Computed values

DFT-HSE06 predicts that freestanding monolayer h-BN with H substituted at the N site (remark: depends on the cell's size; not checked against measurements) has a formation energy when neutral (from H2 gas and N2 gas) of 6.18 eV.